formula & symmetry & case & method & remark & defect formation energy [eV] \\
\hline
ruthenium triiodide (RuI3) & P63/mcm & neutral interstitial I (I_i), supercell of 24 atoms, under iodine-rich conditions & MACE-MPA-0 (machine-learned potential) & doubtful: it includes the strain energy of another functional's geometry & 1.8 \\